Calculated properties

NBrCl in P-1 / r²SCAN+rVV10 shifted to the HSE06 gap / n∞: 2.00 / electronic contribution to the dielectric constant: 3.99 / RI at 589 nm: 2.10 / double refraction at long wavelengths: 0.848 / optical birefringence at 589 nm: 1.013 / Abbe's number: 12
C₂₄H₃₂O₅ in P1 / r²SCAN+rVV10 shifted to the HSE06 gap / n∞: 1.66 / electronic contribution to the dielectric constant: 2.74 / RI at 589 nm: 1.68 / double refraction at long wavelengths: 0.140 / optical birefringence at 589 nm: 0.156 / Abbe's number: 34
DyK₃O₇Si₂ in P6₃/mcm / r²SCAN shifted to the HSE06 gap / n∞: 1.61 / electronic contribution to the dielectric constant: 2.59 / RI at 589 nm: 1.62 / double refraction at long wavelengths: 0.001 / optical birefringence at 589 nm: 0.001 / Abbe's number: 62
AlCrLa₃Se₇ in P1 / r²SCAN+rVV10 shifted to the HSE06 gap / n∞: 2.64 / electronic contribution to the dielectric constant: 6.96 / RI at 589 nm: 2.42 / double refraction at long wavelengths: 0.117 / optical birefringence at 589 nm: 1.016 / lowest photon energy with direct absorption coefficient α_dir ≥ 1 μm⁻¹: 1.83 eV
F₆KNiRb₂ in I4/mmm / r²SCAN+U shifted to the HSE06 gap / n∞: 1.50 / electronic contribution to the dielectric constant: 2.26 / RI at 589 nm: 1.52 / double refraction at long wavelengths: 0.040 / optical birefringence at 589 nm: 0.040 / Abbe's number: 33
NbSbO5 in C2/c / r²SCAN shifted to the HSE06 gap / n∞: 2.11 / electronic contribution to the dielectric constant: 4.47 / RI at 589 nm: 2.17 / double refraction at long wavelengths: 0.250 / optical birefringence at 589 nm: 0.282 / Abbe's number: 27
B₂BiCaGaO₇ in Cmm2 / r²SCAN shifted to the HSE06 gap / n∞: 1.96 / electronic contribution to the dielectric constant: 3.82 / RI at 589 nm: 2.00 / double refraction at long wavelengths: 0.055 / optical birefringence at 589 nm: 0.060 / Abbe's number: 34
BTe in R3̄m / r²SCAN+rVV10 shifted to the HSE06 gap / n∞: 2.92 / electronic contribution to the dielectric constant: 8.52 / RI at 589 nm: 3.15 / double refraction at long wavelengths: 0.560 / optical birefringence at 589 nm: 0.677 / lowest photon energy with direct absorption coefficient α_dir ≥ 1 μm⁻¹: 3.44 eV